DFT results

compound	space group	lab value	theory	result
rock salt CaTe	-	density = 4.33 g/cm³ (B1), cohesive energy = 662 kJ/mol (heats of formation)	r²SCAN+rVV10	volumetric mass density 4.35 g/cm³; E<sub>coh</sub> 4.29 eV per atom
FeCa<sub>9</sub>O<sub>10</sub>	C2/m, no. 12	-	r²SCAN+U	volumetric mass density 3.57 g/cm³; signed distance to the hull of all other phases (positive above) 22 meV atom⁻¹